DFT results

At the HSE06 ΔSCF level, an O atom (bonded to 2 Si at 1.61 to 1.68 Å with an angle of 135°; 1.6 Å from the defect's centre; 0.1 Å into the Si from the interface) at a Si dangling bond (backed by two Si and one O) (charge +1; 1.0 Å into the Si from the interface) in a stack of HfSiO4/Si(001) stack (remark: atoms' shifts narrowly missed their lab check; one small model of the interface) shows a ΔEB(O 1s) relative to the same atom in the defect-free system of 0.78 eV.
According to r²SCAN+rVV10, the band of the wag of GeH2 bonded to Ge (mixed with the wag of H bonded to Ge and Si; the higher in wavenumber of 2 such; one mode per cell) at the reacting site after the step Ge2H6(g) → Ge2H5* + H* (at the two atoms of one dimer (bare Ge and bare Ge)) on clean Si(001)-2×1 (2.4 nm² cell) (remark: the product may have lower forms) has a harmonic vibrational wavenumber ν̃ of 734 cm-1 and a harmonic frequency ω of the deuterated analog (D for H) of 525 cm-1.
At the DFT-HSE06 level, Ba on Hf's site next to a vacancy of O in monoclinic HfO2 (P21/c) (charge -1, spin 1/2, on the O site with 3 Hf at a mean 2.08 Å, about C1 symmetry, nucleus: Hf with 6 O at 1.99 to 2.24 Å, 3.59 Å from the atom with the most spin) (remark: hardly checked against measurements for such a metal; the orbital term is left out, and may be large; the isotropic part lacks core polarization) shows a ¹⁷⁷Hf principal hyperfine coupling constant (smallest in magnitude) of 115 MHz, a principal component of A(¹⁷⁷Hf) with the second-largest magnitude of 117 MHz and a ¹⁷⁷Hf HFC principal value Aii (greatest in magnitude) of 152 MHz.
At the PBEsol on r²SCAN geometries level, Pd diffusion via vacancies in Nb2N (P-31m, #162) (substituting for Nb, as a complex with a vacant Nb site) (remark: not checked against measurements) shows a solute–vacancy binding enthalpy at 0 K (positive when the pair is bound) of 0.29 eV.
According to HISS, a Si vacancy decorated with 3 H atoms near the interface of Si2N2O on Si(001) (z = 3.5 Å into Si, with z = 0 at interface 1) (remark: one site in one model; an unsure charge correction; a broken-symmetry spin state; the same calculation in HSE06 missed its lab check) has an energy of the +2/+1 charge transition level above the valence-band maximum of silicon of 0.28 eV.
At the r²SCAN with half a core hole level, an O atom (neighbours Ga at 1.94 Å (which has 4 O), In at 2.10 Å (5 O), In at 2.16 Å (6 O); 1.68 Å from the defect) at an O vacancy (charge +2; the missing O was bonded to 4 In; nearest metals In at 2.3 Å, In at 2.4 Å, In at 2.4 Å, Zn at 2.8 Å and In at 3.3 Å) in amorphous In-Ga-Zn oxide (In:Ga:Zn = 1:1:2) (1 eV broadening, energy scale calibrated to ZnO's measured peak) (remark: not checked against measurements; a learned potential made the glass; includes a lasting rearrangement of the glass) shows an O K-edge σ_abs at peak 1 of 3 of 0.95 Mb, a σ_abs at O K-edge peak 2 of 3 of 0.97 Mb and an oxygen K-edge X-ray absorption cross section at peak 3 of 3 of 0.48 Mb.
According to r²SCAN on r²SCAN+rVV10 geometries, a free-standing (110) film of 8 cation layers cut from α-PbO2-type (Pbcn) GeO2 (indexed on a 4.3 × 5.3 × 4.8 Å cell, bare) (remark: not checked against measurements) has a γ_surf (mean of both faces) of 1.44 J/m^2, an energy difference ΔE relative to the bulk tetragonal rutile (P42/mnm) phase of 292.6 meV per cation, a ΔE_bulk of the parent crystal vs. rutile (P42/mnm) of 108.8 meV per cation and a vacuum-level difference ΔE_vac between the two sides (absolute value) of 0.00 eV.
According to r²SCAN+rVV10, a theta-Al2O3 (-201) slab model (space group C2/m, 6 cation layers, no substrate) (hkl for a 11.8 × 2.9 × 5.6 Å cell, 2×1 in-plane cell, +2 H2O per face per 41 Å²) (remark: not checked against measurements) has a cation layer 1–2 spacing (surface layer = 1, avg. of both sides) of 1.808 Å, a cation layer 2–3 spacing (surface layer = 1, avg. of both sides) of 2.771 Å and a cation layer 3–4 spacing (surface layer = 1, avg. of both sides) of 1.758 Å.
At the DD-PBE0 on HSE06 geometries level, the In_{Ga}–Ca_{Ga} pair in monoclinic Ga2O3 (charge +1, spin 1, on the Ga site with 6 O at a mean 2.00 Å and the Ga site with 6 O at a mean 2.00 Å, about C1 symmetry, nucleus: O with 2 Ga at 1.90 to 2.07 Å and 1 Ca at 2.31 Å, 3.67 Å from the atom with the most spin) shows a ¹⁷O isotropic hyperfine coupling constant of -28.1 MHz, an electron–nuclear dipolar coupling constant T for ¹⁷O (A∥ = A_iso + 2T) of -63.6 MHz, an electric quadrupole interaction constant eQV_zz/h of O-17 of -14.3 MHz and an atomic spin population (Voronoi partitioning) of 0.859 electrons.
According to r²SCAN ΔSCF, Pt_{Hf} in HfZrO4 (Pc, #7) (polar orthorhombic phase, Hf and Zr in alternate (001) planes, charge -4, atom: O with 1 Pt at 2.03 Å, 2 Zr at 2.06 to 2.57 Å, 1 Hf at 2.10 Å and 2 O at 2.52 to 2.53 Å, 2.0 Å from the defect) (remark: such values missed their lab check) has an O 1s core-level shift relative to the same site in the perfect crystal of -0.41 eV, an O 1s core-level shift with respect to the site-averaged pristine bulk value of -0.63 eV, an initial-state term of ΔEB(O 1s) (defective minus perfect crystal, same site) of -0.19 eV and a core-hole screening component of the oxygen 1s XPS chemical shift vs. the same crystallographic site in the defect-free crystal of -0.22 eV.
At the r²SCAN+rVV10 level, Ta on W's site in free-standing monolayer WS2 (2H) under 2% biaxial compression (remark: depends on the cell's size; a lower bound, as the guest's own compounds aren't counted; not checked against measurements) shows a formation energy in charge state 0, W-rich conditions, with Ta in equilibrium with bcc Ta of -0.38 eV and a formation energy in charge state 0, S-rich conditions, with Ta in equilibrium with bcc Ta of -2.89 eV.
According to DFT-r2SCAN, an O atom (bonded to 2 Ga and 2 Zn; 3.10 Å from the defect) at interstitial H (charge -1; as a hydroxyl; nearest metals Zn at 2.5 Å, Zn at 2.6 Å, Ga at 2.7 Å, Zn at 2.7 Å and Ga at 2.7 Å) in amorphous GaZnO_x (Ga/Zn = 1/2) (remark: such values missed their lab check; a learned potential made the glass; metals trap two of the electrons, and in HSE06 such forms are almost never as stable as charge +1; includes a lasting rearrangement of the glass) has a ¹⁷O NMR quadrupolar coupling parameter C_Q of 4.09 MHz and a η (EFG) of 0.30.
At the DFT-r2SCAN level, H_i at the Ga-terminated core of the Lomer dislocation in GaAs (F-43m, #216) (Burgers vector 1/2⟨110⟩, line along ⟨110⟩, glide plane (001), core structure: 5/7 ring, one defect per 16.0 Å of line) (remark: this method missed its lab check in Si; the clean dislocation would itself be charged; includes the potential of a charged line, which depends on the cell; the crystal between the cell's cores is strongly sheared) shows a defect–dislocation binding energy for q = +1, positive for attraction of 1.59 eV.
At the LAK on r²SCAN geometries level, a Zn atom (bonded to 4 O; 2.43 Å from the defect) at interstitial H (charge -1; as a hydroxyl; nearest metals Zn at 2.4 Å, In at 2.6 Å, In at 2.7 Å, In at 3.0 Å and In at 3.3 Å) in amorphous In-Ga-Zn oxide (In:Ga:Zn = 4:1:1) (remark: such values missed their lab check; a learned potential made the glass; metals trap two of the electrons, and in HSE06 such forms are almost never as stable as charge +1; includes a lasting rearrangement of the glass) shows a ⁶⁷Zn NQCC (C_Q) of 24.4 MHz.
According to ωB97X-D3(BJ), the gas-phase abstraction SiH2Cl2 + F → SiHCl2 + HF has a change in entropy from reactants to products at 298 K and 1 bar of 24.8 J/(mol K) and a zero-point vibrational energy contribution to the heat of reaction of -0.6 kJ mol⁻¹.
According to PBEsol on HSE06 geometries, N on O's site in ZrSiO4 (I41/amd) (charge +3, spin 1, about C1 symmetry, nucleus: Zr with 8 O at 2.02 to 2.71 Å, 3.68 Å from the atom with the most spin) (remark: this charge is never the stable one; a lower, rearranged state exists; the isotropic part is numerically unsure by about 3 MHz; the isotropic part lacks core polarization) has an isotropic ⁹¹Zr HFCC of -1.67 MHz.
According to ωB97M-V/SMD//B3LYP-D4, the aqueous cleavage of the Ge-H bond of GeH3-H by F⁻ with NH4⁺ (3 further explicit waters, etchant at 1 mol/L, its parts already together, direct path with no adduct) (remark: this method missed its lab check; ωB97M-V's barriers for Ge and SiGe are far above those from measured etch rates) has a gas-phase electronic contribution to the activation free energy at 25 °C of 61.3 kJ mol⁻¹, a continuum solvation term of the activation Gibbs energy ΔG‡ at 25 °C of 49.2 kJ mol⁻¹, a vibrational zero-point term in the activation Gibbs energy at T = 25 °C of -3.0 kJ mol⁻¹, a thermal enthalpy term in the activation free energy at 25 °C of 0.6 kJ mol⁻¹ and an entropic barrier −TΔS‡ at 25 °C of 40.6 kJ mol⁻¹.
According to r²SCAN-D4//ωB97X-D3(BJ), an intermediate of the gas-phase ligand exchange Ir(Me-amd)(CO)2 + Si2H6 → IrH(CO)2 + CH3NC(CH3)N(CH3)SiH2SiH3 (singlet, whose only reacting bonds are the old Ir-N and the new Ir-H; Me-amd: N,N'-dimethylacetamidinate) (remark: not checked against measurements) has an enthalpy minus the summed enthalpies of the isolated reactants, all at 298 K of -63.4 kJ mol⁻¹.
At the ωB97M-V/C-PCM//B3LYP-D4 level, the In(OH)2(H2O)-OIn(OH)2(H2O) + H2C2O4 In-O bond-cleavage step in water, on a cluster model of In2O3 (microsolvated by 3 extra waters, 1 mol/L etchant, metal binds the entering ligand first) (remark: this method missed its lab check; includes the metal's uptake of water; the metal may hold too few waters; forms with a further bridge, which can be much lower, were left out) shows a Gibbs energy change ΔG for forming the prereaction complex from the separated reactants at 25 °C of -105.6 kJ mol⁻¹, a first transition-state free energy referenced to the reactants at infinite separation (indium–oxygen bond formation, 25 °C) of -85.7 kJ mol⁻¹, a Gibbs free energy change ΔG on going from the separated reactants to the second TS (In–O bond formation) at 25 °C of -115.5 kJ mol⁻¹, a G_rel of intermediate 2 after coordination of a new non-water ligand to the metal and before bond cleavage (25 °C, reference: separated reactants) of -168.5 kJ mol⁻¹ and a TS3 free energy vs. free reactants (In-O bond rupture, 25 °C) of -112.2 kJ mol⁻¹.
According to HSE06-D3(BJ)//r²SCAN+rVV10, the etch step (*N)SiF3 + H2O(g) → *NH + SiF3(OH)(g) (H2O breaking the last Si-N back bond; once the site has reacted with 2 HF) on amorphous Si3N4 surface terminated with 4.3 NH2 and 4.3 NH per nm² (initial d(Si-F) = 1.58, 1.58, 1.58 Å and d(Si-N) = 1.67 Å at the reacting Si, 1.67 Å bond broken, cell area 1.16 nm²) (remark: its edge-sharing tetrahedra may be unusually reactive; one patch of a glass that a learned potential made; one site of one small amorphous model; the surface is metastable, as it has a lower form) has a calculated band gap Eg of the thin slab after reaction (surface states included, any gas-phase product removed) of 4.25 eV, a slab HOMO energy vs. vacuum after reaction, with any gas-phase product removed of -5.11 eV and an E_LUMO of the reacted slab (E_vac = 0, any gas product removed) of -0.85 eV.
According to HSE06-D3//r²SCAN+rVV10, SiH2Cl2 on clean tetragonal SrTiO3(001) with an outermost SrO layer (intact molecule, surface coverage 0.83 nm^-2) (remark: not checked against measurements; the real surface's reconstruction is left out; a bond of the surface opens) has an Ead (negative values indicate attraction to the surface) of -3.35 eV.
According to harmonic transition-state theory on RPBE//rev-vdW-DF2, the step HI* → H* + I* on the Si-terminated TaSi2(10-12) surface with an I precoverage of 6.5 nm⁻² (slab area 1.53 × 10⁻¹⁴ cm² per cell) (remark: the surface itself rearranges; the barrier may be too high, as the path starts above the reactants' lowest state; the layer rearranges into a higher form than its reference, and a lower one may exist; the search may have missed a lower arrangement of the layer) has a 300 °C reverse rate constant per site at unit coverages, log10(k/s⁻¹) of 7.8.
At the LDA on r²SCAN+rVV10 geometries level, an m-Hf0.5Zr0.5O2 (-111) slab in vacuum (P21/c, 6 cation layers) (Hf/Zr alternate-plane ordering, clean, 2 Nd-for-Hf substitution and 1 V_O per 44 Å² surface unit cell, dopants in the subsurface cation plane (second from the surface)) (remark: not checked against measurements; includes a move of the O vacancy to the surface) shows a ΔE_sol for host + hexagonal Nd2O3 → Nd-doped host + monoclinic HfO2 of 0.185 eV per Nd and a vacuum-level step change ΔΔE_vac (doped minus undoped, dopant side minus opposite side) of -0.16 eV.
At the r²SCAN+rVV10 level, one Mg atom on free-standing monolayer 1T-HfSe2 with two Se vacancies, one in each face and as close as they can be (remark: this method missed its lab check; the empty opening is metastable) shows an E_bind at the most favourable binding site, free-atom reference, positive when bound of 1.58 eV, a saddle-point energy for permeation relative to the free atom of -0.36 eV, an energy change on moving one Mg atom from the bulk to its most stable site of 0.24 eV, an energy relative to bulk Mg at the transition state for passing through of 1.46 eV, an energy relative to an adatom on the pristine sheet at its deepest site of -0.27 eV and an ETS for penetration vs. adatom on the pristine sheet of 0.95 eV.
At the optB88-vdW//rev-vdW-DF2 level, Al(CH3)2 adsorbed on Al-terminated θ-CuAl2(001) precovered with 2.2 dimethylaminopropoxide groups per square nanometre (1.83 nm² cell, dmap: 1-dimethylamino-2-propoxide) (remark: the same calculation in rev-vdW-DF2 missed its lab check on clean surfaces; the surface itself rearranges) shows a reaction energy of formation from solid aluminum, gaseous CH4 and gaseous H2 of 0.57 eV.
At the HSE06 on r²SCAN geometries level, a Ga atom (bonded to 4 O; 3.05 Å from the defect) at an O vacancy (charge +2; the missing O was bonded to 1 In and 2 Ga; nearest metals Ga at 2.1 Å, In at 2.3 Å, Ga at 3.1 Å, Ga at 3.5 Å and In at 3.6 Å) in amorphous In-Ga oxide (In:Ga = 1:5) (remark: such values missed their lab check; a learned potential made the glass) shows a ⁷¹Ga QCC (C_Q) of -33.1 MHz.
At the HSE06 ΔSCF on r²SCAN geometries level, an In atom (neighbours O at 2.09, 2.10, 2.12, 2.17 and 2.25 Å; nearest metal Ga at 3.03 Å; 2.55 Å from the defect) at an O vacancy (charge +2; the missing O was bonded to 3 In; nearest metals In at 2.3 Å, In at 2.6 Å, Ga at 2.9 Å, In at 3.3 Å and Ga at 3.4 Å) in amorphous InGaO_x (In/Ga = 2/1) (remark: not checked against measurements; a learned potential made the glass; without the cell's charged background, about 0.2 eV higher per unit of positive charge) shows an In 3d XPS binding energy shift vs. the mean over In atoms in the defect-free film of 0.27 eV.
At the DD-r²SCAN level, Co on Mg's site in MgO (Fm-3m) (net spin 1 μB at charge +2 and 0 μB at charge +1) (remark: the spin is unsure; a lower electronic state was found; such values missed their lab check) shows a free-to-bound emission linewidth at 0 K (electron capture in charge state +2) of 0.66 eV.
According to optB88-vdW//rev-vdW-DF2, the reaction Ru(acac)2(CO)2* → Ru(CH3C(O)CHC(CH2)O)(acac)(CO)2* + H* on Ru(10-15) (acac: acetylacetonate) (remark: the same calculation in rev-vdW-DF2 missed its lab check; the barrier may be far too high, as the path may not begin at the reactant's lowest pose) has an activation energy from the adsorbed reactant of 0.56 eV.
According to PBEsol on r²SCAN geometries, Cd diffusion via vacancies in ZrSi2 (Cmcm, #63) (replacing Si, paired with a vacancy on the Si sublattice, axis lengths c < a < b, element-rich limits from the pure elements or spontaneous vacancy formation, ignoring other compounds) (remark: the same calculation in r2SCAN missed its lab check; diffusion in real samples may be far faster) has a Q with thermal equilibrium vacancies (Zr-rich limit) of 1.31 eV and a Q with thermal equilibrium vacancies (Si-rich limit) of 2.45 eV.
At the PBEsol ΔSCF on r²SCAN+rVV10 geometries level, an Al atom (bonded to 3 Cl, and to 2 O of the surface) of intact adsorbed AlCl3 on hydroxylated wurtzite ZnO(0001) with a bridging OH density of 5.6 × 10¹⁴ cm⁻² (adsorbed at a surface density of 0.92 × 10¹⁴ per cm²) (remark: its lab check passed, but had no case like this; the slab has an unscreened polarization field; partly dissociated, with a bond stretched by over 18%; the slab's own field lowers the top's lines by roughly 0.2 eV against the substrate's; its calibration, in a metal, may not carry over; at best metastable, as a reacted form is lower; a bond of the surface opens) shows an Al 2p3/2 BE (vs. E_vac of the adsorbate-free surface, one-point calibration to experiment) of 77.64 eV.
At the level of a collision-limit estimate on r²SCAN-D4//PBE0-D3(BJ), the gas-phase reaction [B(SiH3)3]2 → 2 B(SiH3)3 (remark: not checked against measurements) shows an upper bound on log10(k∞/s⁻¹) at 200 °C of -5.4, an upper bound on log10(k∞/s⁻¹) at 300 °C of -1.0 and an upper bound on log10(k∞/s⁻¹) at 400 °C of 2.1.